Simulation summary

r²SCAN run on As₄Hf₂Ni₃PdTi in Pm finished: average Bader charge of Hf = 1.68 e, average Bader charge of Ti = 1.47 e, average Bader charge of Ni = -0.18 e, average Bader charge of Pd = -0.60 e, average Bader charge of As = -0.92 e